Computed values

## AlGa3Sb2As2 (#160)
r2SCAN results
enthalpy of formation: -0.34 eV atom⁻¹

## ZnHg3TeSe3 (Cm)
r2SCAN results
remark: doubtful: it includes the strain energy of another functional's geometry
enthalpy of formation: -0.33 eV atom⁻¹

## BaRu3Cu2 (#191)
PBEsol results
enthalpy of formation: 0.42 eV atom⁻¹

## HfZrC2 (P-6m2)
r2SCAN results
enthalpy of formation: -1.01 eV atom⁻¹

## TiWCo9Cu (#160)
SevenNet-0 (machine-learned potential) results
enthalpy of formation: -0.03 eV atom⁻¹

## CeCo2Al3 (#191)
SevenNet-0 (machine-learned potential) results
enthalpy of formation: -0.52 eV atom⁻¹

## Cu4MgCd3Bi4 (P-43m)
PET-OMAD-S (machine-learned potential) results
enthalpy of formation: 0.02 eV atom⁻¹

## MgCd3Hf4N8 (#5)
MACE-MPA-0 (machine-learned potential) results
enthalpy of formation: -0.95 eV atom⁻¹

## ZnS (Cmcm)
rVV10 results
enthalpy of formation: -0.54 eV atom⁻¹
lab value: ZnS (sphalerite, F-43m): formation enthalpy -205.98 kJ/mol (298.15 K)

## RbK2Ag3C6 (#12)
LDA results
remark: doubtful: it includes the strain energy of another functional's geometry
enthalpy of formation: 0.51 eV atom⁻¹

## Fe3AlGe2 (#191), magnetic ordering: ferromagnetic
RPA@PBEsol results
remark: doubtful: it includes the strain energy of another functional's geometry
enthalpy of formation: -0.13 eV atom⁻¹

## Lu2TeS (#166)
LDA results
enthalpy of formation: -1.66 eV atom⁻¹

## CTe2 (#136)
PET-OMat-S+D3(BJ) (machine-learned potential) results
enthalpy of formation: 1.21 eV atom⁻¹

## TlCuTiTe3 (#11)
r2SCAN results
enthalpy of formation: -0.56 eV atom⁻¹

## HfSSe (#186)
SCAN+rVV10 results
enthalpy of formation: -1.65 eV atom⁻¹

## ScSb2 (#129)
r2SCAN results
enthalpy of formation: -0.59 eV atom⁻¹